Calculated properties

An O vacancy (charge +1; the missing O was bonded to 3 In; nearest metals In at 1.8 Å, In at 2.3 Å, In at 2.4 Å, Ga at 2.9 Å and Ga at 3.5 Å) in InGaZnO4 quenched into the amorphous state at 3 K ps⁻¹ was studied in HSE06 on r2SCAN geometries (remark: not checked against measurements; a learned potential made the glass; it may ionize in a larger cell; this form is never the stable one in HSE06), where its standard deviation σ of the entire In, Ga and H hyperfine pattern in ESR equals 484.2 mT, its standard deviation σ of the entire In, Ga and H hyperfine pattern in ESR after removing the nucleus with the largest contribution equals 44.4 mT and its effective fraction of the ~170-atom cell over which the spin is delocalised (participation ratio) equals 0.039.